First-principles data

1. cubic diamond (carbon), magnesium substitutional paired with a tin substitutional (MgC–SnC), charge +1, spin 1/2, about Cs symmetry, nucleus: C with 3 C at 1.49 to 1.61 Å, 1 Mg at 1.87 Å and 1 Sn at 2.31 Å, 3.11 Å from the atom with the most spin, mean of 2 alike: r2SCAN on HSE06 geometries (remark: in a test radical the isotropic part was over 25% off the all-electron value) A_iso(¹³C) 40.4 MHz, axial component b of the carbon-13 hyperfine tensor (A∥ = a + 2b) 16.2 MHz
2. 4H-silicon carbide, aluminum atom occupying a silicon lattice site paired with an aluminum atom occupying a silicon lattice site (AlSi–AlSi), 4H polytype, charge -1, spin 1/2, on the hexagonal site of Si and the hexagonal site of Si, about Cs symmetry, nucleus: C with 3 Si at 1.85 to 1.87 Å and 1 Al at 2.01 Å, 3.14 Å from the atom with the most spin, mean of 2 alike: PBEsol on HSE06 geometries A_iso(¹³C) 11.0 MHz, axial component b of the carbon-13 hyperfine tensor (A∥ = a + 2b) 13.2 MHz, net spin within the atom's Voronoi cell 0.128 electrons